Task: estimate the HSE06-D3(BJ)//r2SCAN+rVV10 result for ZrCl4 adsorbed on a full inhibitor layer of aniline (bound by aniline + OH* → C6H6N* + H2O; 4.2 per nm²), less one molecule per cell, on a-HfO2 with an OH site density of 6.7 sites/nm² (in-plane cell area 1.19 nm²) (remark: not checked against measurements; includes a rearrangement of the surface; one patch of a glass that a learned potential made).
Answer: energy change on adsorption of the intact molecule (negative if bound) -1.95 eV

Q: What does rev-vdW-DF2//r2SCAN+rVV10 give for pentakis(dimethylamido)tantalum adsorbed on a full inhibitor layer of aniline (bound by aniline → C6H6N* + ½ H2; 2.7 per nm²) on W (110), bare (in-plane cell area 1.48 nm²) (remark: not checked against measurements)?
A: The energy change on adsorption of the intact molecule (negative if bound) is -0.89 eV.

Q: What does rev-vdW-DF2//r2SCAN+rVV10 give for tris(acetylacetonato)rhodium adsorbed on pristine (100) surface of TiN (in-plane cell area 1.78 nm²) (remark: not checked against measurements; crowded by its periodic images; the adsorbed molecule has a nearly broken bond)?
A: The energy change on adsorption of the intact molecule (negative if bound) is -3.64 eV.

Task: estimate the r2SCAN+rVV10 result for HfCl4 adsorbed on a full inhibitor layer of acetone (bound by acetone → C3H5O* + ½ H2; 4.4 per nm²), less one molecule per cell, on Ru (0001), bare (in-plane cell area 1.57 nm²) (remark: not checked against measurements).
Answer: energy change on adsorption of the intact molecule (negative if bound) -1.38 eV

Task: estimate the ωB97M-V//r2SCAN+rVV10 result for tricarbonyl(trimethylenemethane)ruthenium adsorbed on a full inhibitor layer of (dimethylamino)dimethyl(octyl)silane (bound by SiMe2(nOct)(NMe2) + H* → SiC10H23* + C2H7N; 2.8 per nm²) on a-SiO2 with an OH site density of 4.1 sites/nm² (in-plane cell area 1.45 nm²) (remark: not checked against measurements; one patch of a glass that a learned potential made; the slab has a lower form).
Answer: energy change on adsorption of the intact molecule (negative if bound) -0.86 eV